## cleavage of adsorbed TiI2 into adsorbed TiI and one I adatom on the Si-terminated (021) face of TiSi2 in the C49 structure (lattice constants ordered a < c < b)
harmonic transition-state theory on rev-vdW-DF2 results
remark: this method missed its lab check on barriers
log10(k_1/s⁻¹), forward step, T = 200 °C: 8.0
log10(k_1/s⁻¹), forward step, T = 300 °C: 8.7
log10(k_1/s⁻¹), forward step, T = 400 °C: 9.3
log10 of the reverse rate coefficient in s⁻¹ per surface site at 300 °C, for unit coverages of the reacting species: 7.5

## single Ru atom on freestanding pristine monolayer 1T-SnS2, at the transition state for crossing the sheet
r2SCAN+rVV10 results
out-of-plane distance from the center plane of the sheet: 0.98 Å
net atomic charge of Ru from Bader analysis: 0.01 e
Hirshfeld spin population of Ru, N↑ − N↓: 0.90 μ_B
total spin magnetic moment: 2 μ_B
shortest Ru–S distance d_min: 2.08 Å
shortest Ru–Sn distance d_min: 2.52 Å